Calculated properties

With r²SCAN, we obtain for Zn2Hg2SnS5 in C2221 a volume of 24.5 Å³ per atom. With r²SCAN, we obtain for Pb3Cd2Se5 in R-3m a volume of 26.8 Å³ per atom. With HSE06, we obtain for Hf5Se4 in I4/m a volume of 21.2 Å³ per atom. With MACE-MPA-0 (machine-learned potential), we obtain for InAcOTe2 in P4/nmm a volume of 28.7 Å³ per atom. With PET-MAD-S 1.6 (machine-learned potential), we obtain for pentacopper silicide (Cu5Si) in Amm2 a volume of 11.6 Å³ per atom. Calculations on Ni3RuV2 in P4/mmm with PBEsol yield a volume of 11.6 Å³ per atom. Calculations on RhPdP in P4/nmm with LDA yield a volume of 13.8 Å³ per atom. Calculations on Hg6MgTe7 in R3m with r²SCAN yield a volume of 35.3 Å³ per atom. Calculations on CaAg2Ge in Fm-3m with r²SCAN yield a volume of 19.8 Å³ per atom. With PBEsol, we obtain for CrMo2WC4 in Pmm2 (ordered, space group Pmm2, 44% unlike pairs) a volume of 9.7 Å³ per atom. Calculations on Y3RuTl3Ge2 in P-62m with optB88-vdW yield a volume of 23.5 Å³ per atom. Calculations on HgSnZn2Te4 in C2/m with r²SCAN yield a volume of 26.7 Å³ per atom. With r²SCAN, we obtain for Ni3In in Pm-3m (no spin) a volume of 12.6 Å³ per atom. With HSE06, we obtain for Al3Ga2InAs6 in P3m1 (+0.8% uniaxial deformation along [11-20]) a volume of 23.8 Å³ per atom. Calculations on SnPb4S3Se2 in I4/mmm with PBEsol yield a volume of 26.4 Å³ per atom. With PBEsol, we obtain for Sn8CoNi in C222 a volume of 21.9 Å³ per atom.